Computed values

At the RPBE level, vacancy-mediated diffusion of substitutional Mo paired with a vacancy on the Al sublattice along the Σ3 (111)[1-10] symmetric tilt boundary of CsCl-type IrAl (remark: not checked against measurements; not relaxed in its magnetic state) shows a segregation energy from the same defect in bulk IrAl (negative if bound) of -0.72 eV.